TaS₂ (No. 166) | TASK | mean density of states in a window of roughly ±0.4 eV centred on EF: 0.438 states/eV per atom
CaCo₂SiGe (No. 107), neutral V_{Ge} defect, simulation box of 25 atoms | GGA-PBEsol | mean density of states in a window of roughly ±0.4 eV centred on EF: 0.679 states/eV per atom
KPtF₆ (No. 166) | HSEsol (remark: doubtful: the run may have ended in a false, metastable or unconverged electronic or spin state) | mean density of states in a window of roughly ±0.4 eV centred on EF: 0.639 states/eV per atom
Ir₃Al₄ (No. 166), neutral Al_{Ir} defect (11-fold site), simulation box of 28 atoms | GGA-PBEsol | mean density of states in a window of roughly ±0.4 eV centred on EF: 0.287 states/eV per atom
Hf₄ZrC₂N₃ (No. 107), neutral C_{N} defect (site 3 of 3), simulation box of 50 atoms | r2SCAN meta-GGA | mean density of states in a window of roughly ±0.4 eV centred on EF: 0.233 states/eV per atom
RuI3 (P63/mcm), Co substituting for Ru, 1 in 6 | r2SCAN+rVV10 (remark: doubtful: the cells may be in different spin or electronic states, so their differences needn't come from the stated change) | mean density of states in a window of roughly ±0.4 eV centred on EF: 0.580 states/eV per atom
HfCu4Zn4 (I4/mmm), In substituting for Zn, 1 in 12 | r2SCAN+SOC | mean density of states in a window of roughly ±0.4 eV centred on EF: 0.308 states/eV per atom
Mn₂CoGe (No. 216), Re_{Ge} defect, on 1 of 8 sublattice sites | r2SCAN+rVV10 (remark: doubtful) | mean density of states in a window of roughly ±0.4 eV centred on EF: 0.545 states/eV per atom | spin polarization ratio near the Fermi energy: -24.69 % | net magnetic moment of the simulation cell (spin only): 63.78 μB | largest local magnetic moment (spin contribution): 3.701 μB
Nb₂CoRh (No. 12) | r2SCAN+rVV10 | mean density of states in a window of roughly ±0.4 eV centred on EF: 0.967 states/eV per atom
Ta₄N₅ (No. 87), Sb_{Ta} defect, dopant: Sb, 6.25% | DFT-LDA | mean density of states in a window of roughly ±0.4 eV centred on EF: 0.207 states/eV per atom
ordered ScAs₀.₂₅Sb₀.₇₅ (No. 65), neutral V_{Sc} defect (next to 2 As and 4 Sb), simulation box of 32 atoms | GGA-PBEsol | mean density of states in a window of roughly ±0.4 eV centred on EF: 0.320 states/eV per atom
ZrMoSi (No. 62) | SCAN+rVV10 | mean density of states in a window of roughly ±0.4 eV centred on EF: 0.429 states/eV per atom
D022 TaAl₃, Zn_{Ta} defect, on 1 of 9 sublattice sites | r2SCAN+rVV10 | mean density of states in a window of roughly ±0.4 eV centred on EF: 0.214 states/eV per atom
Ta5VCN5 (P3m1), Sn substituting for V, 1 in 4 | TM | mean density of states in a window of roughly ±0.4 eV centred on EF: 0.343 states/eV per atom
BaBiO₃ (No. 2), Sb_{Bi} defect (site 2 of 2), on 1 of 6 sublattice sites | r2SCAN meta-GGA | mean density of states in a window of roughly ±0.4 eV centred on EF: 0.017 states/eV per atom
LaCu₂Bi₂S₂O₄ (No. 139), neutral Cu_{S} defect, simulation box of 33 atoms | MS-PBEl | mean density of states in a window of roughly ±0.4 eV centred on EF: 0.325 states/eV per atom